Simulation summary

At the WC level, the (11-20) surface of CdAl4Sb4S (R3m) (4.3 Å film) shows an electron affinity of 3.5 eV.
At the optB86b-vdW level, a 2D sheet of HfZrPtSe6 (Cm) (layer number N = 1) shows an electron affinity of 4.9 eV.
According to DFT-PBEsol, a (001) surface slab of LuVO4 (roughly 8 angstroms thick, using the ordered phase's crystallographic axes, outermost oxygen atoms replaced by sulfur) has an electron affinity of 5.6 eV.
At the DFT-HSE06 level, a (100) surface slab of EuZnSbF (≈8 Å thick, Sb → Bi substitution at the outermost Sb sites) (remark: doubtful) shows an electron affinity of 2.7 eV.
At the DFT-r2SCAN level, the (11-20) surface plane of LaTlSSe (R3m) (film thickness 4.3 Å) shows an electron affinity of 2.2 eV.
At the HSE12 level, the (001) surface plane of TlZnCl3 (C2/m) (film thickness 9.7 Å) shows an electron affinity of 2.4 eV.
According to r2SCAN+D3(BJ)-ATM+SOC, the (101) surface plane of Zr2N2O (I4/mmm) (film thickness 11.3 Å) has an electron affinity of 2.6 eV.
According to HSE03, the (11-20) surface plane of KScSeTe (R3m) (film thickness 8.2 Å) has an electron affinity of 2.6 eV.
At the DFT-HSE06 level, the (010) surface of LaTaN2O (Pmc21) (11.3 Å film) shows an electron affinity of 3.1 eV.
According to DFT-PBEsol, a (010) surface slab of MgCdZnTe3 (roughly 9 angstroms thick, using the ordered phase's crystallographic axes, outermost tellurium atoms replaced by selenium) has an electron affinity of 4.0 eV.
At the HISS+SOC level, the (100) surface plane of Zn3SSe2 (I-4m2) (film thickness 3.9 Å) shows an electron affinity of 2.9 eV.
At the r2SCAN+D3(BJ) level, a 2D sheet of Sn3S5Se (P31m) (2-layer stack) (remark: doubtful) shows an electron affinity of 5.1 eV.
At the DFT-r2SCAN level, the (11-20) surface plane of LaTlSeTe (R3m) (film thickness 11.2 Å) shows an electron affinity of 2.9 eV.
At the MVS level, the (001) surface plane of Ta4SiSe8 (F-43m) (film thickness 10.3 Å) shows an electron affinity of 4.1 eV.
According to r2SCAN+SOC, the (100) surface plane of MgCd2S2Se (Imm2) (film thickness 10.4 Å) has an electron affinity of 3.9 eV.
At the r2SCAN+rVV10 level, a 2D sheet of CdBr2 (R-3m) (layer number N = 1) shows an electron affinity of 3.6 eV.
According to DFT-PBEsol, the (110) surface of K2NiF6 (Fm-3m) (8.6 Å film) has an electron affinity of 6.5 eV.
At the DFT-r2SCAN level, the (11-20) surface plane of ordered Mg0.2Cd0.4Zn0.4Se (R3m) (film thickness 4.1 Å) shows an electron affinity of 3.4 eV.
At the vdW-DF-cx level, the (11-20) surface plane of KHBr2 (P63/mmc) (film thickness 12.8 Å) shows an electron affinity of 1.3 eV.
At the HISS level, the (110) surface plane of Rb2Cd2SSe2 (C2/m) (film thickness 12.2 Å) shows an electron affinity of 1.9 eV.
At the r2SCAN+rVV10 level, the (100) surface of GaI2 (C2) (20.6 Å film) shows an electron affinity of 3.9 eV.
According to mBEEF, the (11-20) surface plane of LiBaBi (P63/mmc) (film thickness 5.0 Å) has an electron affinity of 2.2 eV.
According to DFT-PBEsol, the (100) surface plane of CaGeO3 perovskite (Pnma) (film thickness 5.3 Å) has an electron affinity of 2.9 eV.
At the rVV10 level, a 2D sheet of UO2Br (Cmcm) (2-layer stack) shows an electron affinity of 5.7 eV.
According to DFT (LDA), the (110) surface of ZrTiO4 (I41md) (4.7 Å film) has an electron affinity of 4.3 eV.
At the DFT-PBEsol level, the (010) surface plane of Cs2SrZn2Se4 (C2/m) (film thickness 4.2 Å) shows an electron affinity of 2.4 eV.
According to HISS+SOC, the (010) surface plane of ordered GaP0.75Sb0.25 (Cm) (film thickness 5.9 Å) has an electron affinity of 4.8 eV.
At the r2SCAN+D3(BJ) level, the (111) surface plane of Cs2PoAt6 (Fm-3m) (film thickness 6.9 Å) shows an electron affinity of 4.0 eV.
At the DFT (LDA) level, the (010) surface plane of LaTeO4F (C2/m) (film thickness 7.6 Å) shows an electron affinity of 4.5 eV.
Experimentally, Al2O3 (phase not stated) has an electron affinity of 1.92 eV. At the r2SCAN+D3(BJ)-ATM level, the (001) surface of Al2O3 (P21/c) (10.1 Å film) shows an electron affinity of 4.6 eV.
At the DFT-r2SCAN level, the (10-11) surface of Ge5Si (P-62m) (8.8 Å film, hydrogen-capped) shows an electron affinity of 3.2 eV.
According to DFT-HSE06, the (110) surface plane of Ti2Ni2AlBi (I-42d) (film thickness 10.3 Å) has an electron affinity of 3.8 eV.